FeAlF5 (Immm), gap: HSE06, wavelength: 589, thickness: 500 by r2SCAN+U with independent particles and HSE06's gap -> abs. coeff. (589 nm) 0.00 per μm, photovoltaic efficiency limit for an absorber thickness of 500 nm 0.0 %, high-frequency dielectric constant ε∞ in the independent-particle approximation 2.06, Abbe's number 90.6
B4 Ir4 Sr1 (P4_2/n) by DFT (r2SCAN) -> theoretical density 12.75 g/cm3, energy relative to competing phases -9 meV/atom, crystal binding energy relative to isolated atoms 6.65 eV atom⁻¹, DOS at EF 0.51 per eV per atom